Calculated properties

At the HSE06 level, orthorhombic HfIn2N4Zr (Imma, orthorhombic) (remark: doubtful: it includes the strain energy of another functional's geometry) shows an excess enthalpy over a mechanical mixture of P4/nmm HfInN2 and P4/nmm ZrInN2 of -2.415 meV per atom.